First-principles data

According to PBE0-D3(BJ), the gas-phase reaction BPh3 → BPh2 + Ph has a d(B-C) to the leaving ligand in the reactant of 1.558 Å, a total Mayer-Wiberg bond order to the leaving ligand of 1.02, a relaxed bond force constant k_relaxed for the bond that dissociates of 383 N/m, a sum of Bader atomic charges over the leaving ligand in the reactant of -0.67 e and an electronic dissociation energy to frozen fragments of 514 kJ mol⁻¹.
At the PBE0-D3(BJ) level, the gas-phase reaction B(CF3)3 → B(CF3)2 + CF3 shows a d(B-C) to the leaving ligand in the reactant of 1.604 Å, a total Mayer-Wiberg bond order to the leaving ligand of 0.92, a relaxed bond force constant k_relaxed for the bond that dissociates of 348 N/m, a sum of Bader atomic charges over the leaving ligand in the reactant of -0.66 e and an electronic dissociation energy to frozen fragments of 426 kJ mol⁻¹.
At the PBE0-D3(BJ) level, the gas-phase reaction BMe2(nBu) → BMe2 + nBu shows a d(B-C) to the leaving ligand in the reactant of 1.571 Å, a total Mayer-Wiberg bond order to the leaving ligand of 1.01, a relaxed bond force constant k_relaxed for the bond that dissociates of 361 N/m, a sum of Bader atomic charges over the leaving ligand in the reactant of -0.66 e and an electronic dissociation energy to frozen fragments of 471 kJ mol⁻¹.
At the PBE0-D3(BJ) level, the gas-phase reaction BH2(vinyl) → BH2 + vinyl shows a d(B-C) to the leaving ligand in the reactant of 1.534 Å, a total Mayer-Wiberg bond order to the leaving ligand of 1.11, a relaxed bond force constant k_relaxed for the bond that dissociates of 435 N/m, a sum of Bader atomic charges over the leaving ligand in the reactant of -0.66 e and an electronic dissociation energy to frozen fragments of 530 kJ mol⁻¹.